When Cs$_2$CuScI$_6$ (Fm-3m) is calculated with r2SCAN+rVV10, the average electron effective mass is 0.63 m₀.
When Cu$_5$In (Cmmm) is calculated with r2SCAN, the V/N is 13.0 Å³ per atom.
When YRuRhP$_2$ (I-4m2) is calculated with r2SCAN, the Y 4d partial density of states at the Fermi level per eV per Y atom is 0.40, the Ru 4d partial density of states at the Fermi level per eV per Ru atom is 0.57, the Rh 4d partial density of states at the Fermi level per eV per Rh atom is 0.33 and the P 3p partial density of states at the Fermi level per eV per P atom is 0.16.
We ran r2SCAN on LuPd2Ge (Pnma) and found that its enthalpy of formation is -0.91 eV/atom.
We ran r2SCAN on CaCu$_2$S$_2$ (I4$_1$/amd) and found that its electron effective mass in the ab plane is 0.30 m₀ and its effective mass of electrons along the crystallographic c axis is 0.47 m₀.
We ran r2SCAN on KSrOsO4 (I4mm) and found that its E_above_hull is 12 meV/atom, its E$_{coh}$ is 5.11 eV/atom, its volumetric mass density is 6.50 g/cm3 and its SOC-corrected formation energy is -1.948 eV/atom.
We ran r2SCAN+rVV10 on defect chalcopyrite HgGa$_2$Te$_4$ and found that its calculated direct-gap volume deformation potential a$_V$ is -2.16 eV and its bulk modulus (K) is 33.9 GPa.
When C9H16ClNO5 (P-1) is calculated with r2SCAN+rVV10, the E(VB) − E(VB−1) is 0.00 eV.
When C$_6$H$_4$BClF$_3$NO$_2$ (C2/c) is calculated with r2SCAN+rVV10, the 2p orbital population per F atom (occupied states) is 5.3 and the VBM-referenced center of mass of the occupied F 2p partial DOS is -5.28 eV.
When Cs$_5$ReO$_6$ (C2/m) is calculated with r2SCAN, the E_above_hull is 0.0 meV/atom, the E$_{coh}$ is 4.10 eV/atom, the volumetric mass density is 5.97 g/cm3 and the SOC-corrected formation energy is -1.760 eV/atom.
When ordered BiOI$_{0.75}$Cl$_{0.25}$ (Amm2) is calculated with r2SCAN+rVV10, the electron effective mass along [100] is 0.25 m₀, the electron effective mass m$_e$* along the b direction is 0.25 m₀ and the effective mass of electrons along the crystallographic c axis is 3.7 m₀.
When Y$_2$IrGe$_6$ (Cmce) is calculated with r2SCAN, the V/N is 19.8 Å³ per atom.
We ran r2SCAN+rVV10 on Rh$_3$Te$_8$ (R-3) and found that its plasma energy ħω_p is 2.43 eV, its Fermi velocity v$_F$ (rms) is 4.22 ×10⁵ m/s, its ρ$_{0λ}$ product is 37.5 ×10⁻¹⁶ Ω m², its minimum plasma frequency is 1.59 eV, its largest principal plasma frequency is 2.76 eV and its best-axis ρλ is 29.5 ×10⁻¹⁶ Ω m².
When Cu$_2$ZnGa (Pmmn) is calculated with r2SCAN, the real dielectric function ε$_1$(633 nm) is 3.6 and the ε$_2$ at 633 nm is 14.
When BaLaMg$_6$ (Amm2) is calculated with r2SCAN, the average Bader volume of Ba is 31.7 Å^3, the average Bader volume of La is 32.8 Å^3 and the average Bader volume of Mg is 29.3 Å^3.
We ran r2SCAN on Ag$_2$Mo$_2$O$_5$(SeO$_3$)$_2$ (C2/c) and found that its elastic shear modulus is 18.5 GPa, its Young's modulus E is 49.6 GPa, its Poisson's ratio σ is 0.34, its volumetric mass density is 5.29 g/cm3, its bulk modulus (K) is 46.1 GPa and its universal elastic anisotropy index is 1.9.
We ran r2SCAN on MgRh (C2/m) and found that its imaginary part of the dielectric constant due to interband transitions at 0.5 eV is 30, its imaginary part of the dielectric constant due to interband transitions at 0.75 eV is 27, its imaginary part of the dielectric constant due to interband transitions at 1 eV is 30, its imaginary part of the dielectric constant due to interband transitions at 1.25 eV is 34, its imaginary part of the dielectric constant due to interband transitions at 1.5 eV is 32 and its imaginary part of the dielectric constant due to interband transitions at 2 eV is 27.
We ran r2SCAN on CuCrHfS4 (Cm) and found that its average electron effective mass is 0.68 m₀.
When Pt3Bi4Te2 (P31m) is calculated with r2SCAN+rVV10, the Pt 5d partial density of states at the Fermi level per eV per Pt atom is 0.16, the Bi 6s partial density of states at the Fermi level per eV per Bi atom is 0.026, the Bi 6p partial density of states at the Fermi level per eV per Bi atom is 0.44, the Te 5s partial density of states at the Fermi level per eV per Te atom is 0.016 and the Te 5p partial density of states at the Fermi level per eV per Te atom is 0.42.
When Sc3GaS6 (Cmc21) is calculated with r2SCAN, the gallium electric field gradient (V$_{zz}$) is -3.45 ×10²¹ V/m², the η$_Q$(Ga) is 0.56, the absolute value of eQV_zz/h at the gallium nucleus is 14.3 MHz and the highest-frequency Ga NQR line is 7.50 MHz.
We ran r2SCAN on Y$_3$FePt$_{12}$ (P4/mmm) and found that its V/N is 16.6 Å³ per atom.
We ran r2SCAN on ordered Na$_{1.5}$Li$_{0.5}$SnO$_3$ (C2/m) and found that its E_above_hull is 0.0 meV/atom, its E$_{coh}$ is 4.33 eV/atom, its volumetric mass density is 4.94 g/cm3 and its SOC-corrected formation energy is -1.963 eV/atom.
When Tl$_5$Nb$_2$S$_4$Br$_9$ (Immm) is calculated with HSE06, the calculated E$_{gap}$ is 2.60 eV.
We ran r2SCAN on the 121Sb Mössbauer spectrum of Y6SbP4 (Cmcm) and found that its Sb isomer shift relative to InSb is 1.51 mm/s, its Sb quadrupole interaction eQV_zz is 5.04 mm/s, its antimony electric field gradient (V$_{zz}$) is -11.5 ×10²¹ V/m² and its η$_Q$(Sb) is 0.79.